Computed values

Formula, System, Method, Remark, Result
amorphous HfO2 surface with an OH density of 6.7 nm⁻², "reaction [C6H5FN]* + HfCl4 → Cl* + [C6H5FN]HfCl3 at a full inhibitor layer of FC6H4NH2 (bound by FC6H4NH2 + OH* → C6H5NF* + H2O; 3.3 per nm²), 1.19 nm² periodic slab model", HSE06-D3(BJ)//r2SCAN+rVV10, "not checked against measurements; from a constrained structure, not a true saddle; one patch of a glass that a learned potential made; the constraint may raise the top", saddle-point energy relative to the isolated reactants -0.15 eV; surface reaction barrier starting from the adsorbed state 0.57 eV
bare Ru(0001), "reaction NiCp2 → C10H9Ni* + H* (by C-H scission; NiCp2 = bis(cyclopentadienyl)nickel) at a full inhibitor layer of aniline (bound by aniline → C6H6N* + ½ H2; 1.9 per nm²), 1.57 nm² cell, gas at 10 Pa", transition-state theory on r2SCAN+rVV10, "not checked against measurements; from a constrained structure, not a true saddle; the top may be a constrained point on the way into the layer; with estimated vibrations", "Arrhenius activation energy of the surface reaction starting from the adsorbed state at 250 °C 0.04 eV; log10 of the pre-exponential factor for the reaction from the adsorbed state in s⁻¹ at 250 °C 10.2; log10 k_fwd (k_fwd in s⁻¹, adsorbed reactant) at 250 °C 9.9; log10(k_rev/s⁻¹) at 250 °C 4.9; log10 γ (γ = reaction probability per collision) at 250 °C -0.1"
bare Cu(111), "reaction HfCl4 → HfCl3* + Cl* at a full inhibitor layer of 1-hexene (bound by BuCHCH2 → C6H11* + ½ H2; 2.7 per nm²), 1.48 nm² cell, gas at 10 Pa", transition-state theory on rev-vdW-DF2//r2SCAN+rVV10, "not checked against measurements; the inhibitors move aside, over an unknown barrier; the top may be a constrained point on the way into the layer; with estimated vibrations", "log10 k_fwd (k_fwd in s⁻¹, adsorbed reactant) at 250 °C 11.5; log10(k_rev/s⁻¹) at 250 °C 10.0; base-10 logarithm of the per-site forward rate in s⁻¹ at 250 °C, assuming no reverse reaction 3.0"
OH-terminated a-MoO3 (4.1 OH/nm²) as a model for molybdenum native oxide, "MoCl5 adsorbed on a full inhibitor layer of acetic acid (bound by AcOH + OH* → C2H3O2* + H2O; 4.1 per nm²), 1.46 nm² periodic slab model", rev-vdW-DF2//r2SCAN+rVV10, not checked against measurements; a structure isn't fully relaxed; one patch of a glass that a learned potential made; the reference layer relaxed to a lower form, ΔE_ads for the molecularly adsorbed state (negative = stable) -0.98 eV
TiN(111) with a full monolayer of O at the next-layer N lattice sites and 1/3 ML H bonded to O, "reaction O-H* + WCl5 → O-WCl4* + HCl, lateral cell area 0.93 nm², under 10 Pa of gas", transition-state theory on rev-vdW-DF2//r2SCAN+rVV10, this method missed its lab check on sticking probabilities; a lower path may exist; crowded by its periodic images; includes a surface proton's move; other bonds change too; the adsorbed molecule is an ion, "Arrhenius activation energy of the surface reaction starting from the adsorbed state at 250 °C 1.09 eV; log10 k_fwd (k_fwd in s⁻¹, adsorbed reactant) at 250 °C 3.1"
amorphous Ta2O5 with 4.7 OH/nm² after ruthenocene reacts as O-H* + RuCp2 → O-Ru(C5H5)* + CpH, "reaction Ru(C5H5)* + H2 → RuH* + CpH, 1.27 nm² periodic slab model", HSE06-D3(BJ)//r2SCAN+rVV10, not checked against measurements; one patch of a glass that a learned potential made; the reference surface relaxed to a lower form; the slab has a lower form, net reaction energy with reactants and products at infinite separation 2.73 eV
"Si-OH/Ge-H-terminated Si0.5Ge0.5(100), every dimer having OH on its Si and H on its Ge, on alternate sides of the row", "reaction O-H* + Ru(EtCp)2 → O-Ru(EtCp)* + EtCpH (Ru(EtCp)2 = bis(ethylcyclopentadienyl)ruthenium) at a full inhibitor layer of (dimethylamino)trimethylsilane (bound by SiMe3(NMe2) + H* → SiC3H9* + C2H7N; 3.3 per nm²), less one molecule per cell,, 1.22 nm² periodic slab model", r2SCAN+rVV10, not checked against measurements; one random arrangement of the alloy, "saddle-point energy relative to the isolated reactants 1.40 eV; surface reaction barrier starting from the adsorbed state 2.33 eV; TS energy on the inhibited surface relative to that on the uninhibited surface, each at its best site 0.35 eV; ΔE, separated reactants → adsorbed products 1.21 eV; net reaction energy with reactants and products at infinite separation 1.91 eV"
bare Mo(110) surface, "reaction Ru(acac)2(CO)2 → Ru(acac)(CO)2* + acac* (Ru(acac)2(CO)2 = bis(acetylacetonato)dicarbonylruthenium), lateral cell area 1.54 nm², under 10 Pa of gas", transition-state theory on r2SCAN+rVV10, this method missed its lab check on sticking probabilities; a higher saddle may lie on the way; a lower path may exist; a structure isn't fully relaxed; an unconfirmed saddle; the adsorbed molecule has a nearly broken bond; the saddle may be that of another motion; with estimated vibrations, "lg(r_net / s⁻¹) per site, competing pathways excluded, T = 150 °C 4.1; lg(r_net / s⁻¹) per site, competing pathways excluded, T = 250 °C 4.1; lg(r_net / s⁻¹) per site, competing pathways excluded, T = 350 °C 4.0; lg(r_net / s⁻¹) per site, competing pathways excluded, T = 450 °C 3.9"